Calculated properties

At the G0W0 from r2SCAN, plus r2SCAN's shift by spin-orbit coupling level, LaVO4 (P21/c) (on the r2SCAN structure) shows a computed minimum direct band gap of 5.59 eV.
At the GW (G0W0 from HSE06) level, CuGeSiP3 (Cm) shows a computed minimum direct band gap of 0.63 eV, a quasiparticle renormalization factor Z at the VBM of 0.77 and a quasiparticle weight at the conduction band minimum of 0.79.
At the HSE level, VOIBr2 (P-1) shows a computed minimum direct band gap of 1.23 eV, a computed band gap with SOC of 1.21 eV and a computed minimum vertical band gap in the presence of SOC of 1.23 eV.
According to GW (G0W0 from r2SCAN), SrMgNiH4 (P213) has a computed minimum direct band gap of 3.03 eV, a quasiparticle renormalization factor Z at the VBM of 0.70, a quasiparticle weight at the conduction band minimum of 0.77, a computed band gap with SOC of 2.98 eV and a computed minimum vertical band gap in the presence of SOC of 3.02 eV.
When Cu3N (Pm-3m) is measured, the smallest direct gap is 2.15 eV (film, direct, activated reactive evaporation). At the G0W0 from r2SCAN, plus r2SCAN's shift by spin-orbit coupling level, anti-ReO3 Cu3N (on the r2SCAN structure) shows a computed minimum direct band gap of 1.40 eV.
At the HSE level, FrCuMnF6 (P-1) shows a computed minimum direct band gap of 3.57 eV and a computed band gap with SOC of 3.49 eV.
According to GW (G0W0 from r2SCAN), Y3Cu3Sb4 (I-43d) has a computed minimum direct band gap of 0.70 eV, a computed band gap with SOC of 0.56 eV and a computed minimum vertical band gap in the presence of SOC of 0.61 eV.
According to GW (G0W0 from r2SCAN), Ca2ZnO3 (Cmc21) has a computed minimum direct band gap of 4.87 eV, a quasiparticle renormalization factor Z at the VBM of 0.77, a quasiparticle weight at the conduction band minimum of 0.84, a computed band gap with SOC of 4.84 eV and a computed minimum vertical band gap in the presence of SOC of 4.87 eV.
At the GW (G0W0 from r2SCAN) level, AgHg2GaS4 (I-42m) shows a computed minimum direct band gap of 1.29 eV, a computed band gap with SOC of 1.27 eV and a computed minimum vertical band gap in the presence of SOC of 1.27 eV.
Experiment gives ZnO (P63mc) a band gap of 3.2 eV (wurtzite). At the evGW0 level, zincite (ZnO) (on the r2SCAN structure) shows a computed minimum direct band gap of 3.51 eV.
At the HSE level, Rb6OBr3 (R-3c) shows a computed minimum direct band gap of 0.89 eV.
According to r²SCAN, LiPu2N3 (Immm) has a computed minimum direct band gap of 0.32 eV.
At the HSE level, K3BiF7 (Cm) shows a computed minimum direct band gap of 1.51 eV and a computed band gap with SOC of 1.43 eV.
According to G0W0 from r2SCAN, BiVO2(SeO3)2 (P21/c) (on the r2SCAN structure) has a computed minimum direct band gap of 4.26 eV.
According to GW (G0W0 from r2SCAN), TbCuS2 (P21/c) (remark: 4f levels left out) has a computed minimum direct band gap of 2.30 eV.
According to r²SCAN, Y2ScC2 (C2/m) has a computed minimum direct band gap of 0.34 eV.